{"formula": "Ba,Nb:HfO₂, orthorhombic Pbcn, 3.12% Ba + 6.25% Nb on cation sites", "case": "fully relaxed Hf₂₉Nb₂BaO₆₄ supercell, one special quasi-random structure", "xc": "r²SCAN+rVV10", "remark": "not checked against measurements", "pseudocubic lattice parameter, shortest axis [Å]": 4.921, "intermediate axis length of the pseudocubic unit cell [Å]": 5.204, "longest cell edge in the pseudocubic setting [Å]": 5.704}
{"formula": "wurtzite aluminium nitride", "sg": "P6₃mc", "case": "H-Y pair (Hᵢ–Y_Al), charge +1, Cs symmetry, local vibrational mode: the highest of 4, mainly a stretch of N-H", "xc": "r2SCAN", "harmonic frequency [cm-1]": 3349, "harmonic frequency with the defect's H replaced by D [cm-1]": 2444, "mode wavenumber in the harmonic approximation (one N 1.02 Å from the defect's H labelled as ¹⁵N rather than ¹⁴N) [cm-1]": 3342}
{"formula": "ZnInGaO4", "sg": "R3m", "case": "Sr on Zn's site, ordered model, neutral", "xc": "HSE06", "remark": "its small supercell probably lowers the symmetry", "minimum principal value of the onsite force-constant tensor Φii of the strontium atom [eV/Å²]": 11.5, "intermediate principal on-site spring constant k_mid of strontium [eV/Å²]": 11.7, "Sr self-force constant along the stiffest principal axis [eV/Å²]": 17.3}
{"formula": "MgZn₇Se₈", "sg": "F4̄3m", "case": "As substituting for Se, ordered alloy, 16e Wyckoff site, 4-fold Zn coordination, average bond length 2.47 Å", "xc": "DD-RSH-CAM", "remark": "a charge may not be stable; a further charge may be stable; this method missed its lab check", "highest stable defect charge state [e]": 3, "minimum stable charge q_min [e]": -1}